We ran r²SCAN on the (10-1) surface plane of Ca<sub>2</sub>ZrTiGe<sub>2</sub>O<sub>10</sub> [#2] (top layer O, then Ti, from the bulk band edges) and found that its E<sub>vac</sub> − E<sub>CBM</sub> is 3.48 eV.

When the (110) surface plane of Ag<sub>2</sub>Al<sub>2</sub>SeS<sub>3</sub> [#5] (top layer Se, then Al, from the bulk band edges) is calculated with HSE06, the E<sub>vac</sub> − E<sub>CBM</sub> is 3.84 eV.

We ran HSE06 on the (001) surface plane of PrMoO<sub>4</sub>Br [#2] (top layer Br, then O, from the bulk band edges) (remark: 4f levels left out) and found that its E<sub>vac</sub> − E<sub>CBM</sub> is 4.96 eV.

We ran HSE06 on the (10-10) surface plane of La<sub>2</sub>O<sub>2</sub>(CN<sub>2</sub>) [#164] (top layer half a layer of CN<sub>2</sub>, then LaO, from the bulk band edges) and found that its E<sub>vac</sub> − E<sub>CBM</sub> is 1.21 eV.

When the (011) surface plane of SrBON [#14] (top layer SrN, then SrO, from the bulk band edges) is calculated with r²SCAN, the E<sub>vac</sub> − E<sub>CBM</sub> is -0.12 eV.

We ran r²SCAN on the (010) surface plane of Lu<sub>2</sub>Si<sub>2</sub>O<sub>7</sub> [#12] (top layer Lu, then 2 O, from the bulk band edges) and found that its E<sub>vac</sub> − E<sub>CBM</sub> is 0.50 eV.

We ran r²SCAN+rVV10 on the (110) surface plane of cubic Rb<sub>2</sub>S (top layer Rb<sub>2</sub>S, then Rb<sub>2</sub>S, from the bulk band edges) and found that its E<sub>vac</sub> − E<sub>CBM</sub> is 1.33 eV.

We ran HSE06 on the (100) surface plane of Au<sub>3</sub>SnP<sub>7</sub> [#11] (top layer Au<sub>2</sub>Sn, then 2 P, from the bulk band edges) and found that its E<sub>vac</sub> − E<sub>CBM</sub> is 4.52 eV.

We ran HSE06 on the (001) surface plane of Ba<sub>2</sub>Y<sub>2</sub>O<sub>5</sub> [#12] (top layer half a layer of O, then Ba, from the bulk band edges) and found that its E<sub>vac</sub> − E<sub>CBM</sub> is -0.85 eV.

When the (10-10) surface plane of BaBi<sub>2</sub>O<sub>6</sub> [#162] (top layer half a layer of BaO<sub>2</sub>, then Bi, from the bulk band edges) is calculated with HSE06, the E<sub>vac</sub> − E<sub>CBM</sub> is 4.66 eV.

We ran r²SCAN on the (110) surface plane of In<sub>7</sub>GaO<sub>12</sub> [#15] (top layer InO<sub>2</sub>, then In<sub>2</sub>O<sub>2</sub>, from the bulk band edges) and found that its E<sub>vac</sub> − E<sub>CBM</sub> is 4.58 eV.

When the (001) surface of NbVO4 [C2/m] (ending in 2 O over V, from the bulk band edges) is calculated with HSE06, the E<sub>vac</sub> − E<sub>CBM</sub> is 3.20 eV.

When the (001) surface plane of SrYScTe<sub>4</sub> [#10] (top layer half a layer of Sr, then 2 Te, from the bulk band edges) is calculated with HSE06, the E<sub>vac</sub> − E<sub>CBM</sub> is 1.73 eV.

When the (001) surface of Ba7Fe(BO3)6 [P-1] (ending in Ba over 3 O, from the bulk band edges) is calculated with HSE06, the E<sub>vac</sub> − E<sub>CBM</sub> is 3.53 eV.

When the (100) surface plane of TeF<sub>4</sub> [#19] (top layer F, then F and TeF, from the bulk band edges) is calculated with HSE06, the E<sub>vac</sub> − E<sub>CBM</sub> is 2.90 eV.

We ran HSE06 on the (101) surface plane of Sr<sub>3</sub>V<sub>2</sub>H<sub>2</sub>O<sub>5</sub> [#71] (top layer Sr, then O, from the bulk band edges) and found that its E<sub>vac</sub> − E<sub>CBM</sub> is 0.53 eV.